Calculated properties

Compound; Symmetry; Case; Theory; Remark; Result
RhScLaSi2; I-4m2, #119; (100) slab, 6.2 Å film; PBEsol; -; workfunction 3.7 eV
Mo3ZrS8; P-6m2, #187; W-for-Mo substitution (site 2 of 2), 1 in 9; rVV10; -; average DOS within approximately ±0.4 eV of the Fermi level 0.153 states/eV per atom
ZnMgS2; Pnma, #62; (010) slab, 3.7 Å film; PBEsol; doubtful: the cells may differ in a second way, such as a distortion that only some of them made, so their differences needn't come from the stated change; electron affinity 3.2 eV
Pt4SSe4Te3; Pm, #6; 2D form, 1 layer; HSE06+D3(BJ); doubtful; electron affinity 4.2 eV
V3SrO8; C2/m, #12; (110) slab, 9.3 Å film; SOGGA; -; electron affinity 4.5 eV
AlAu6Pd2; -; (100)-oriented slab, about 14 Å thick (on the ordered crystal's own axes); PBEsol; -; average DOS within approximately ±0.2 eV of the Fermi level 0.331 states/eV per atom
Sn3Mg4; Immm, #71; (100) slab, 6.5 Å film; HSE06; -; average DOS within approximately ±0.2 eV of the Fermi level 0.384 states/eV per atom
LaAu2ZnAl2; C2/m; Ga substituting for Au, 1 in 8; HISS; -; average DOS within approximately ±0.4 eV of the Fermi level 0.322 states/eV per atom
L12 SnPt3; -; Pd-for-Sn substitution, 1 in 8; LDA; doubtful: it includes the strain energy of another functional's geometry; substitutional energy 2.0 eV
AgS2; Pa-3; neutral S vacancy, 24-atom cell; LDA; -; average DOS within approximately ±0.4 eV of the Fermi level 0.460 states/eV per atom
Ru6MnV5; Cmmm, #65; (010) slab, 12.6 Å film; PBEsol; not the ground state; "average DOS within approximately ±0.2 eV of the Fermi level 1.012 states/eV per atom; spin polarization near the Fermi level 6.60 %; largest local spin magnetic moment μ_spin 3.148 μ_B"
Co7Rh3; Amm2, #38; -; r2SCAN; -; K0 233 GPa
M-type TaLuO4; -; Au-for-Ta substitution, 1 in 4; HSE06; -; "calculated largest energy gap near the Fermi level 3.124 eV; calculated gap between the highest occupied and lowest unoccupied levels 3.124 eV"
Sn2SrCs2Se4; C2/m, #12; -; PET-MAD-S 1.6 (machine-learned potential); -; lowest optical-branch frequency at the BZ center (negative for an imaginary mode) 25.68 cm-1
Rh3ScY2; P4/mmm, #123; Cd-for-Sc substitution, 1 in 4; SevenNet-0 (machine-learned potential); -; substitutional energy 1.6 eV
GaAl2PSb2; Cm; (010) surface, 10.5 Å film; HSE06; -; surface energy σ 0.6 J/m²
Sc4IrNiCu2; R-3m; neutral Sc-on-Cu antisite, 32-atom cell; r²SCAN+SOC; -; average DOS within approximately ±0.4 eV of the Fermi level 0.670 states/eV per atom
WMoBi4O12; C2, #5; -; HSEsol; doubtful: it includes the strain energy of another functional's geometry; mixing energy relative to Bi2WO6 and Bi2MoO6 in the Aea2 structure 1.897 meV per atom
V5Sb4; I4/m, #87; (110) slab, 6.9 Å film; PBEsol; -; surface energy σ 0.7 J/m²
AlGaPAs; P3m1, #156; Te-for-P substitution, 1 in 9; HSE06; -; "calculated largest energy gap near the Fermi level 1.736 eV; calculated gap between the highest occupied and lowest unoccupied levels 0.000 eV"
CdAg2SiS3Te; Cm, #8; -; r2SCAN; -; hole effective mass (harmonic mean over directions) 0.771 m₀
MoTa5; C2/m, #12; (100) slab, 19.6 Å film; EAM (force field); -; surface energy σ 2.5 J/m²
PdNiSe2; Pnnm, #58; -; PBEsol; -; average volume per atom 17 A^3/atom
FeRuBa2O6; Fm-3m, #225; Mn-for-Fe substitution, 1 in 4; PBEsol; not the ground state; substitutional energy -1.1 eV